clean Ir(111), surface Ir atom (bonded to H and 9 Ir, and to Si of the adsorbate; 0.1 Å above the adsorbate-free surface's top heavy atom; one of 2 alike) beside reacted SiH2(NEt2)2 (split into C8H20N2Si (on Ir) and 2 × H (on Ir)), at a coverage of 0.63/nm² / r2SCAN+rVV10 (remark: other products may be lower) / d(Ir–H): 1.82 angstrom / min. Ir-Ir bond distance: 2.72 angstrom / largest bond length d(Ir–Ir): 2.81 angstrom / r(Ir_surf–Si_ads): 2.31 angstrom